Simulation summary

the reaction BN* → B* + N* on Al/Sc-terminated Al3Sc(111) by RPBE//rev-vdW-DF2 (remark: the surface itself rearranges) -> E_a from the adsorbed reactant 1.19 eV
an extra Cu atom in amorphous InGaZnO4, charge +1, Fermi level at mid-gap, mean over cells' lowest sites by HSE06 on r2SCAN geometries (remark: not checked against measurements; a learned potential made the glass) -> solution energy referenced to the isolated Cu atom -3.83 eV
transition state of the gas-phase ligand exchange WH2Cp2 + AlCl3 → WH2CpCl + AlCpCl2, reaction step 1 of 2 on the singlet potential energy surface by ωB97X-D3(BJ) -> r_Al–C (bond formed during the reaction) 2.00 Å, Mayer bond index of the Al-C bond that the reaction creates 0.78
CH3CH2C adsorbed on Ru/Si-terminated CsCl-type RuSi(110) by RPBE//rev-vdW-DF2 (remark: the same calculation in rev-vdW-DF2 missed its lab check) -> formation energy with CH4(g) and H2(g) as reference states 3.52 eV